{"formula": "a-InGaZnO (In:Ga:Zn = 1:4:1)", "case": "O atom (bonded to 2 Ga and 1 Zn; 3.05 Å from the defect) at interstitial H (charge -1; as a hydroxyl; nearest metals Zn at 2.3 Å, Ga at 2.3 Å, In at 2.5 Å, Ga at 2.8 Å and Ga at 3.0 Å)", "xc": "LAK on r2SCAN geometries", "remark": "such values missed their lab check; a learned potential made the glass; metals trap two of the electrons, and in HSE06 such forms are almost never as stable as charge +1", "oxygen-17 quadrupolar coupling C_Q [MHz]": 4.34}